- Nb<sub>5</sub>Se<sub>8</sub> (C2/m, No. 12): r2SCAN+rVV10 bulk modulus B 62 GPa